Computed values

Crystal, Case, Method, Remark, Result
amorphous InGaZnO4 (cooled at 3 K/ps), "O atom (bonded to 1 In, 1 Ga and 2 Zn; 3.73 Å from the defect) at an O vacancy holding two H (charge +2; as one H on metal and a hydroxyl; the missing O was bonded to 2 In and 1 Zn; nearest metals In at 2.1 Å, Zn at 2.1 Å, In at 2.2 Å, Ga at 2.9 Å and Zn at 3.4 Å)", r2SCAN, such values missed their lab check; a learned potential made the glass, C_Q(¹⁷O) 3.32 MHz; electric field gradient asymmetry parameter 0.77
amorphous ternary oxide containing indium and gallium in a mole ratio of 3 to 1, "O atom (bonded to 3 In and 1 Ga; 3.47 Å from the defect) at an O vacancy holding two H (charge +2; as one H on metal and a hydroxyl; the missing O was bonded to 1 In and 2 Ga; nearest metals In at 1.8 Å, Ga at 1.8 Å, Ga at 2.7 Å, Ga at 2.9 Å and Ga at 3.5 Å)", HSE06 on r2SCAN geometries, such values missed their lab check; a learned potential made the glass, C_Q(¹⁷O) -2.61 MHz
amorphous In-Ga oxide (In:Ga = 1:1), "O atom (bonded to 1 In and 2 Ga; 3.42 Å from the defect) (the lower in coupling of 2 such) at interstitial H (charge +1; as a hydroxyl; nearest metals In at 2.6 Å, In at 2.7 Å, In at 2.7 Å, In at 3.0 Å and Ga at 3.0 Å)", LAK on r2SCAN geometries, such values missed their lab check; a learned potential made the glass; includes a lasting rearrangement of the glass, C_Q(¹⁷O) 4.11 MHz
amorphous ternary oxide containing indium and zinc in a mole ratio of 1 to 2, "O atom (bonded to 1 In and 3 Zn; 3.44 Å from the defect) at an O vacancy holding two H (charge +2; as one H on metal and a hydroxyl; the missing O was bonded to 2 In and 2 Zn; nearest metals Zn at 1.9 Å, In at 2.0 Å, In at 2.3 Å, Zn at 3.0 Å and Zn at 3.5 Å)", LAK on r2SCAN geometries, "such values missed their lab check; a learned potential made the glass; the sign means little, as η is near 1", C_Q(¹⁷O) -2.49 MHz
amorphous In-Ga-Zn oxide (In:Ga:Zn = 1:3:6), "O atom (bonded to 1 In and 3 Zn; 3.09 Å from the defect) at an O vacancy holding one H (charge +1; as H on metal; the missing O was bonded to 1 Ga and 3 Zn; nearest metals Zn at 1.7 Å, Zn at 1.9 Å, Zn at 2.2 Å, Ga at 2.9 Å and Zn at 2.9 Å)", r2SCAN, "such values missed their lab check; a learned potential made the glass; the sign means little, as η is near 1", C_Q(¹⁷O) -1.88 MHz; electric field gradient asymmetry parameter 0.94
amorphous In-Ga-Zn oxide (In:Ga:Zn = 1:1:4), "O atom (bonded to 3 Zn; 3.50 Å from the defect) at an O vacancy holding one H (charge -1; as H on metal; the missing O was bonded to 4 Zn; nearest metals Zn at 1.1 Å, Zn at 1.6 Å, Zn at 2.2 Å, Zn at 3.2 Å and Zn at 3.3 Å)", LAK on r2SCAN geometries, "such values missed their lab check; a learned potential made the glass; metals trap two of the electrons, and in HSE06 such forms are almost never as stable as charge +1; includes a lasting rearrangement of the glass", C_Q(¹⁷O) 4.00 MHz
non-crystalline In–Ga–Zn oxide with [In]:[Ga]:[Zn] = 10:1:1, "O atom (bonded to 3 In; 3.78 Å from the defect) at an O vacancy holding one H (charge -1; as H on metal; the missing O was bonded to 4 In; nearest metals In at 2.2 Å, In at 2.2 Å, In at 2.2 Å, In at 2.3 Å and In at 3.6 Å)", r2SCAN, "such values missed their lab check; a learned potential made the glass; it may ionize in a larger cell; metals trap two of the electrons, and in HSE06 such forms are almost never as stable as charge +1", C_Q(¹⁷O) 4.30 MHz; electric field gradient asymmetry parameter 0.18
amorphous ternary oxide containing indium and gallium in a mole ratio of 1 to 2, "O atom (bonded to 2 In and 1 Ga; 3.52 Å from the defect) at an O vacancy (charge 0; the missing O was bonded to 2 In and 1 Ga; nearest metals Ga at 1.6 Å, In at 1.9 Å, In at 2.4 Å, Ga at 3.0 Å and Ga at 3.4 Å)", LAK on r2SCAN geometries, such values missed their lab check; a learned potential made the glass, C_Q(¹⁷O) 4.43 MHz
non-crystalline In–Ga–Zn oxide with [In]:[Ga]:[Zn] = 1:2:1, "O atom (bonded to 2 In and 1 Ga; 2.79 Å from the defect) at interstitial H (charge -1; as H on metal; nearest metals Ga at 1.6 Å, Ga at 2.4 Å, Ga at 2.7 Å, Ga at 2.8 Å and Zn at 3.4 Å)", r2SCAN, such values missed their lab check; a learned potential made the glass; usually not the lowest form at this charge, C_Q(¹⁷O) 5.59 MHz; electric field gradient asymmetry parameter 0.89
amorphous Ga2O3, "O atom (bonded to 3 Ga; 3.72 Å from the defect) at interstitial H (charge -1; as a hydroxyl; nearest metals Ga at 2.6 Å, Ga at 2.6 Å, Ga at 2.8 Å, Ga at 2.9 Å and Ga at 3.1 Å)", HSE06 on r2SCAN geometries, "such values missed their lab check; a learned potential made the glass; metals trap two of the electrons, and in HSE06 such forms are almost never as stable as charge +1; includes a lasting rearrangement of the glass", C_Q(¹⁷O) 6.40 MHz
amorphous ternary oxide containing indium and zinc in a mole ratio of 2 to 1, "O atom (neighbours Zn at 1.98 Å (which has 3 O), Zn at 2.09 Å (5 O), In at 2.20 Å (6 O), In at 2.23 Å (5 O); 2.45 Å from the defect) at an O vacancy (charge 0; the missing O was bonded to 3 In and 1 Zn; nearest metals In at 1.7 Å, Zn at 1.8 Å, In at 2.2 Å, In at 3.0 Å and In at 3.3 Å)", r2SCAN, "such values missed their lab check; a learned potential made the glass; it may ionize in a larger cell; the sign means little, as η is near 1", C_Q(¹⁷O) -3.39 MHz; electric field gradient asymmetry parameter 1
amorphous ternary oxide containing gallium and zinc in a mole ratio of 2 to 1, "O atom (bonded to 3 Zn; 2.89 Å from the defect) at an O vacancy holding one H (charge +1; as H on metal; the missing O was bonded to 2 Ga and 2 Zn; nearest metals Ga at 1.8 Å, Zn at 2.1 Å, Ga at 2.4 Å, Zn at 2.6 Å and Ga at 3.4 Å)", HSE06 on r2SCAN geometries, such values missed their lab check; a learned potential made the glass, C_Q(¹⁷O) 5.16 MHz